Relaxed structures from a DFT study of Mn on In's site at the P core of the 30° Shockley partial in InP (F-43m)

They can include metastable forms and reference structures, such as a clean host or a free molecule. Learned potentials proposed many of the starting structures, and made any amorphous part.

The defect in the dipole's cell (In287MnP288, net moment 4 μB), relaxed in r2SCAN:
576
Lattice="22.3452 -20.4671 0.9988 21.172 20.4671 -0.9253 0 0 16.707" pbc="T T T"
P 13.006 9.786 -0.404
P 27.523 9.786 -0.253
In 15.435 10.628 -0.277
In 29.912 10.707 -0.336
P 15.467 13.193 -0.255
P 17.895 6.386 -0.226
P 25.146 6.378 -0.191
In 20.313 7.226 -0.189
In 27.549 7.237 -0.25
P 20.285 9.782 -0.206
In 22.7 10.629 -0.201
P 22.701 13.185 -0.164
In 17.893 14.04 -0.176
In 25.113 14.03 -0.198
In 25.214 3.825 -0.128
P 17.965 16.6 -0.086
P 25.137 16.587 -0.116
In 20.393 17.467 -0.062
In 15.85 0.431 0.036
In 22.938 0.414 0.031
P 13.518 -0.495 0.139
In 27.994 -2.983 0.244
In 13.494 -3.063 0.297
P 30.528 -7.233 0.395
P 32.973 -3.748 0.378
Mn 11.167 -6.583 0.47
In 32.947 -6.334 0.488
P 11.232 -4.172 0.492
P 8.825 -7.24 0.632
In 6.363 -3.018 0.738
In 35.415 -2.946 0.84
P 6.394 -0.45 0.872
In 4.066 0.464 0.991
P 42.952 -0.439 1.09
In 40.56 0.428 1.15
P 4.409 3.001 1.244
P 35.628 -0.403 1.259
In 6.864 3.825 1.306
P 6.922 6.384 1.422
In 35.942 3.913 1.511
P 9.978 -0.653 1.629
P 35.969 6.454 1.552
In 9.36 7.199 1.618
P 11.892 2.917 1.718
P 33.535 3.141 1.706
In 31.145 7.312 1.702
P 31.134 9.845 1.725
In 11.795 10.664 1.666
In 14.3 3.82 1.844
P 14.244 6.38 1.764
P 28.764 6.395 1.832
P 16.654 9.786 1.823
In 26.315 10.633 1.838
In 28.816 3.843 1.897
P 21.525 6.376 1.907
In 16.668 7.226 1.852
In 23.936 7.226 1.897
P 23.905 9.78 1.885
In 19.075 10.631 1.88
P 19.093 13.191 1.916
P 26.308 13.185 1.879
In 21.511 14.042 1.933
P 31.291 -0.452 2.031
P 19.183 2.974 1.956
P 26.425 2.971 1.965
In 21.594 3.822 1.973
P 21.569 16.602 2.023
In 23.985 17.464 1.996
P 24.177 -0.443 2.117
In 12.241 0.399 2.139
In 19.343 0.423 2.138
In 26.571 0.42 2.084
In 21.94 -16.617 2.243
P 16.946 -0.43 2.186
P 19.529 -17.481 2.288
P 22.005 -14.06 2.332
In 24.422 -13.211 2.34
In 21.989 -6.392 2.34
P 21.928 -3.837 2.266
In 17.086 -2.987 2.298
In 24.338 -2.994 2.276
In 33.534 0.673 2.264
In 17.202 -13.177 2.393
P 24.444 -10.651 2.372
P 17.198 -10.629 2.422
In 19.605 -9.788 2.374
In 26.865 -9.81 2.418
P 19.58 -7.234 2.356
P 26.857 -7.248 2.388
In 14.695 -6.417 2.442
P 14.702 -3.852 2.402
P 29.235 -3.839 2.364
In 9.992 -3.144 2.436
In 31.657 -2.97 2.411
P 12.296 -7.22 2.52
In 29.277 -6.401 2.464
P 31.727 -10.69 2.563
In 12.368 -9.747 2.559
P 34.163 -7.224 2.603
In 7.551 -6.454 2.682
In 36.599 -6.408 2.823
P 7.573 -3.895 2.773
In 7.837 0.415 2.798
P 36.66 -3.844 2.909
In 39.11 -3.013 3.009
P 2.97 -0.441 3.096
P 39.369 -0.461 3.226
In 0.584 0.434 3.153
In 36.994 0.396 3.32
P 8.137 2.922 3.378
P 37.107 2.97 3.56
In 10.593 3.719 3.745
P 10.584 6.306 3.729
In 34.773 7.293 3.656
In 32.36 4.009 3.81
P 32.344 6.527 3.795
In 13.001 7.207 3.835
P 13.006 9.783 3.774
In 29.932 10.67 3.824
In 27.556 7.247 3.921
P 27.528 9.798 3.92
In 15.431 10.633 3.902
P 15.456 13.199 3.925
P 15.526 2.967 3.971
P 30.028 2.978 3.975
In 17.951 3.815 4.028
In 25.215 3.827 4.046
P 17.888 6.374 3.952
P 25.153 6.381 3.984
In 20.307 7.222 3.989
P 20.287 9.781 3.97
In 22.703 10.634 3.975
P 22.716 13.194 4.012
In 17.884 14.038 4.007
In 25.13 14.05 3.976
In 30.104 0.408 4.135
P 22.816 2.97 4.07
P 17.945 16.598 4.105
P 25.196 16.613 4.057
In 20.37 17.461 4.12
P 27.73 -0.455 4.211
P 20.585 -0.438 4.212
In 15.656 0.419 4.236
In 22.977 0.419 4.199
P 23.13 -17.475 4.33
In 25.554 -16.615 4.338
In 20.715 -2.991 4.349
In 18.33 -16.616 4.387
P 25.628 -14.057 4.433
In 20.799 -13.203 4.426
P 23.207 -7.242 4.436
In 18.366 -6.394 4.445
P 18.316 -3.839 4.379
P 25.564 -3.848 4.383
In 27.981 -2.999 4.427
P 13.22 -0.442 4.367
P 18.389 -14.058 4.467
In 28.054 -13.214 4.501
P 28.09 -10.65 4.518
P 20.812 -10.645 4.46
In 15.993 -9.788 4.523
In 23.225 -9.8 4.456
P 15.966 -7.241 4.506
In 25.624 -6.405 4.465
In 13.469 -2.999 4.467
P 13.594 -10.64 4.607
In 30.517 -9.804 4.632
P 30.53 -7.228 4.572
In 11.137 -6.379 4.629
P 32.986 -3.744 4.554
In 32.951 -6.332 4.664
P 11.055 -3.78 4.678
P 8.737 -7.25 4.788
In 6.449 -3.009 4.894
In 35.45 -2.987 5.004
P 6.739 -0.443 4.992
In 4.297 0.422 5.131
In 33.564 0.666 5.204
P 42.88 -0.445 5.284
P 35.809 -0.467 5.433
In 40.496 0.433 5.359
P 4.446 2.979 5.409
In 6.887 3.81 5.461
P 6.933 6.375 5.584
In 35.962 3.913 5.662
P 35.975 6.454 5.732
In 9.364 7.2 5.787
In 11.795 10.666 5.842
P 11.841 2.882 5.925
P 33.566 3.117 5.859
P 14.23 6.357 5.946
In 31.139 7.31 5.905
P 31.13 9.846 5.912
In 14.272 3.79 6.033
In 28.807 3.845 6.044
P 28.758 6.398 6.007
In 16.657 7.214 6.027
P 16.649 9.776 5.996
In 26.314 10.625 6.016
P 19.19 2.974 6.13
P 26.419 2.971 6.141
In 21.6 3.822 6.148
P 21.527 6.376 6.081
In 23.938 7.224 6.07
P 23.904 9.779 6.061
In 19.072 10.624 6.055
P 19.095 13.185 6.089
P 26.302 13.178 6.058
In 21.513 14.042 6.105
P 31.457 -0.393 6.202
P 21.576 16.602 6.188
In 23.991 17.475 6.153
P 16.968 -0.439 6.282
P 24.157 -0.445 6.313
In 19.36 0.423 6.272
In 26.545 0.419 6.291
In 21.927 -16.613 6.424
P 19.515 -17.478 6.467
P 22 -14.056 6.509
In 24.415 -13.2 6.518
P 24.445 -10.642 6.548
P 19.579 -7.234 6.539
In 21.989 -6.394 6.521
P 14.707 -3.859 6.533
P 21.925 -3.839 6.452
P 29.257 -3.82 6.538
In 17.096 -2.993 6.454
In 24.335 -2.997 6.457
In 17.208 -13.179 6.569
P 17.201 -10.63 6.606
In 19.608 -9.788 6.554
In 26.867 -9.801 6.598
P 26.865 -7.239 6.564
In 14.753 -6.416 6.598
In 29.288 -6.386 6.64
In 31.678 -2.928 6.581
In 12.103 0.393 6.562
P 31.728 -10.69 6.737
In 12.379 -9.815 6.696
P 12.354 -7.272 6.692
P 34.162 -7.223 6.781
In 7.537 -6.455 6.896
In 9.935 -3.113 6.904
In 36.596 -6.405 7.011
P 7.531 -3.906 6.995
P 36.646 -3.841 7.114
In 39.089 -2.994 7.197
P 3.004 -0.428 7.185
In 7.684 0.439 7.226
In 0.611 0.435 7.271
P 39.292 -0.438 7.44
In 36.906 0.472 7.569
P 8.091 2.961 7.579
P 9.933 -0.637 7.74
P 37.097 3.018 7.75
In 34.764 7.294 7.836
In 10.562 3.738 7.943
P 10.575 6.319 7.908
P 13.006 9.786 7.949
In 32.358 3.91 7.962
P 32.356 6.458 7.965
In 12.996 7.211 8.012
In 29.914 10.649 8.015
P 15.555 2.973 8.144
P 29.999 3.005 8.143
P 17.895 6.387 8.128
In 27.547 7.229 8.104
P 20.286 9.782 8.147
P 27.515 9.781 8.1
In 15.435 10.628 8.077
P 15.466 13.193 8.099
In 30.187 0.465 8.249
P 22.811 2.967 8.25
In 17.967 3.834 8.2
In 25.213 3.824 8.226
P 25.143 6.376 8.163
In 20.314 7.227 8.165
In 22.701 10.629 8.153
P 22.702 13.185 8.19
In 17.893 14.04 8.178
In 25.113 14.034 8.156
P 25.133 16.59 8.237
P 17.965 16.601 8.267
In 20.393 17.468 8.292
P 20.536 -0.433 8.397
P 27.799 -0.435 8.366
In 15.857 0.437 8.39
In 22.938 0.414 8.384
P 23.139 -17.475 8.496
In 25.564 -16.617 8.496
In 20.698 -2.986 8.527
P 13.521 -0.484 8.494
In 18.335 -16.61 8.573
P 18.392 -14.054 8.648
P 25.631 -14.059 8.598
In 20.801 -13.201 8.606
P 20.818 -10.644 8.638
In 23.231 -9.797 8.636
P 23.215 -7.24 8.613
In 18.36 -6.39 8.627
In 25.632 -6.397 8.641
P 18.294 -3.832 8.561
P 25.577 -3.839 8.558
In 13.548 -3.043 8.648
In 27.994 -2.984 8.597
In 28.061 -13.227 8.668
P 28.091 -10.659 8.692
In 15.984 -9.789 8.701
P 15.954 -7.235 8.696
P 30.527 -7.233 8.749
P 32.973 -3.748 8.732
P 13.574 -10.624 8.796
In 30.516 -9.809 8.807
In 11.181 -6.57 8.835
In 32.947 -6.334 8.842
P 11.225 -4.053 8.846
P 8.738 -7.279 8.975
In 6.354 -3.012 9.089
In 35.415 -2.945 9.193
P 6.395 -0.446 9.224
In 4.063 0.465 9.344
P 42.952 -0.439 9.444
In 40.56 0.428 9.504
P 35.628 -0.403 9.613
P 4.408 3.001 9.597
In 6.862 3.827 9.659
P 6.922 6.386 9.775
In 35.943 3.911 9.866
P 35.97 6.452 9.911
P 9.977 -0.646 9.984
In 9.36 7.2 9.972
In 11.795 10.664 10.02
P 11.892 2.917 10.072
P 33.535 3.142 10.062
P 14.244 6.38 10.118
In 31.146 7.301 10.06
P 31.133 9.84 10.089
In 14.301 3.821 10.199
P 28.763 6.394 10.187
In 16.669 7.226 10.206
P 16.654 9.786 10.176
P 23.906 9.781 10.239
In 19.075 10.632 10.234
In 26.317 10.631 10.199
P 26.31 13.185 10.231
P 19.184 2.975 10.31
P 26.425 2.971 10.319
In 21.595 3.822 10.328
In 28.815 3.841 10.252
P 21.526 6.377 10.26
In 23.937 7.227 10.252
P 19.093 13.191 10.269
In 21.511 14.043 10.288
P 31.291 -0.451 10.385
In 26.571 0.419 10.438
P 21.568 16.602 10.377
In 23.984 17.466 10.352
P 16.947 -0.429 10.541
P 24.177 -0.442 10.471
In 12.244 0.402 10.499
In 19.345 0.424 10.492
P 19.529 -17.481 10.642
In 21.939 -16.617 10.597
P 21.928 -3.837 10.62
In 24.339 -2.994 10.629
In 33.534 0.674 10.618
P 22.005 -14.06 10.685
In 17.204 -13.181 10.747
In 24.422 -13.211 10.693
P 24.444 -10.651 10.725
In 19.609 -9.789 10.728
P 19.584 -7.234 10.711
P 26.856 -7.248 10.742
In 21.993 -6.392 10.694
P 29.235 -3.838 10.718
In 17.097 -2.985 10.655
P 17.202 -10.632 10.778
In 26.865 -9.81 10.772
In 14.749 -6.408 10.802
In 29.277 -6.401 10.818
P 14.706 -3.849 10.765
In 9.971 -3.113 10.839
In 31.657 -2.97 10.765
P 31.727 -10.689 10.917
In 12.38 -9.809 10.921
P 12.354 -7.265 10.962
P 34.163 -7.224 10.956
In 7.545 -6.439 11.082
P 7.562 -3.886 11.129
In 36.599 -6.408 11.177
In 7.829 0.421 11.156
P 36.66 -3.844 11.263
In 39.11 -3.013 11.363
P 2.97 -0.439 11.45
In 0.584 0.435 11.506
P 39.369 -0.461 11.58
In 36.994 0.396 11.674
P 8.136 2.925 11.731
P 37.107 2.97 11.915
In 34.774 7.293 12.018
In 10.594 3.719 12.101
P 10.584 6.306 12.082
P 13.006 9.784 12.127
In 32.36 4.011 12.165
P 32.345 6.529 12.155
In 13.001 7.208 12.189
In 29.934 10.671 12.198
P 15.526 2.967 12.325
P 30.028 2.979 12.329
P 17.888 6.374 12.306
P 25.154 6.382 12.338
In 20.307 7.223 12.343
In 27.556 7.248 12.279
P 20.287 9.781 12.323
P 27.529 9.799 12.278
In 15.431 10.633 12.255
In 22.703 10.634 12.33
P 15.456 13.199 12.278
In 25.134 14.05 12.336
P 22.817 2.971 12.424
In 17.951 3.815 12.383
In 25.216 3.828 12.401
P 22.719 13.194 12.365
In 17.884 14.038 12.36
P 25.196 16.613 12.412
In 30.104 0.409 12.489
P 17.946 16.598 12.458
In 20.37 17.461 12.474
P 27.73 -0.454 12.565
P 20.586 -0.437 12.567
In 15.655 0.419 12.593
In 22.978 0.42 12.553
P 23.13 -17.474 12.684
In 18.33 -16.616 12.742
In 25.553 -16.615 12.692
P 18.317 -3.838 12.738
P 25.564 -3.847 12.737
In 20.715 -2.99 12.704
P 13.219 -0.441 12.724
P 18.389 -14.058 12.823
P 25.628 -14.057 12.786
In 20.799 -13.203 12.78
P 20.812 -10.645 12.815
In 23.226 -9.8 12.811
P 23.207 -7.242 12.791
In 18.372 -6.393 12.803
In 25.625 -6.405 12.819
In 13.47 -2.998 12.839
In 27.981 -2.999 12.781
In 28.054 -13.214 12.855
P 28.09 -10.65 12.872
In 15.996 -9.788 12.877
P 15.975 -7.241 12.874
P 30.53 -7.228 12.925
P 32.986 -3.744 12.908
P 13.597 -10.64 12.983
In 30.517 -9.804 12.985
In 32.951 -6.332 13.018
P 11.057 -3.779 13.047
In 11.142 -6.379 13.062
P 8.74 -7.249 13.162
In 6.448 -3.008 13.267
P 6.737 -0.443 13.349
In 35.45 -2.987 13.358
In 4.296 0.423 13.486
P 42.88 -0.444 13.638
In 33.564 0.667 13.558
In 40.496 0.433 13.713
P 35.809 -0.467 13.786
P 4.446 2.98 13.762
In 6.887 3.809 13.817
P 6.933 6.375 13.938
In 35.962 3.915 14.018
P 35.975 6.455 14.092
In 9.364 7.2 14.14
P 33.567 3.118 14.213
In 11.795 10.666 14.195
P 11.841 2.881 14.279
P 14.23 6.356 14.3
In 31.14 7.325 14.264
P 16.649 9.776 14.35
P 31.135 9.857 14.279
In 14.271 3.789 14.388
In 28.807 3.849 14.398
P 21.527 6.376 14.435
P 28.761 6.402 14.362
In 16.657 7.213 14.381
In 23.938 7.225 14.426
P 23.904 9.778 14.414
In 19.072 10.624 14.409
In 26.314 10.628 14.377
P 19.096 13.184 14.441
P 26.308 13.179 14.413
P 19.19 2.974 14.483
P 26.42 2.972 14.495
In 21.599 3.822 14.503
In 21.514 14.041 14.458
P 21.577 16.601 14.542
In 23.992 17.473 14.51
P 16.968 -0.439 14.637
P 31.457 -0.393 14.556
In 19.358 0.423 14.626
In 26.545 0.42 14.645
P 24.157 -0.445 14.667
P 19.515 -17.478 14.822
In 21.928 -16.613 14.778
P 21.926 -3.838 14.806
In 17.087 -2.995 14.813
In 24.336 -2.996 14.811
P 22 -14.056 14.863
In 17.207 -13.175 14.924
In 24.415 -13.2 14.872
P 24.445 -10.642 14.902
In 19.606 -9.787 14.909
P 19.579 -7.233 14.898
P 26.865 -7.239 14.919
In 21.988 -6.394 14.877
P 14.704 -3.861 14.897
P 29.257 -3.82 14.892
In 31.678 -2.928 14.934
In 12.097 0.391 14.922
P 17.199 -10.627 14.964
In 26.867 -9.801 14.952
In 14.716 -6.425 14.954
In 29.287 -6.386 14.994
P 31.728 -10.69 15.091
In 12.373 -9.752 15.059
P 12.325 -7.226 15.129
P 34.162 -7.224 15.134
In 7.556 -6.468 15.304
In 9.957 -3.14 15.307
In 36.596 -6.405 15.365
P 7.538 -3.912 15.351
P 36.646 -3.841 15.467
P 3.004 -0.43 15.54
In 39.09 -2.995 15.551
In 0.612 0.435 15.625
In 7.689 0.434 15.584
P 39.292 -0.438 15.793
In 36.906 0.472 15.922
P 8.092 2.959 15.933
P 9.934 -0.643 16.095
P 37.097 3.018 16.104
In 34.759 7.312 16.191
In 10.562 3.737 16.296
In 32.358 3.915 16.315
P 10.575 6.319 16.261
P 32.356 6.461 16.319
In 12.996 7.211 16.365
P 15.554 2.97 16.497
P 29.999 3.006 16.496
In 30.187 0.467 16.602
P 22.812 2.967 16.603
In 17.965 3.832 16.554
P 27.799 -0.435 16.72
P 23.14 -17.476 16.85
P 20.536 -0.433 16.751
In 18.335 -16.609 16.926
In 25.565 -16.617 16.85
P 18.293 -3.832 16.915
P 25.578 -3.839 16.912
In 20.695 -2.986 16.88
P 18.392 -14.053 17.002
P 25.632 -14.059 16.952
In 20.8 -13.2 16.96
In 28.062 -13.227 17.022
P 28.091 -10.66 17.046
P 20.817 -10.643 16.992
In 23.229 -9.797 16.989
P 23.215 -7.239 16.967
In 18.345 -6.39 16.982
In 25.631 -6.397 16.995
In 15.972 -9.778 17.056
P 15.943 -7.227 17.052
P 13.564 -10.611 17.151
In 30.516 -9.809 17.16
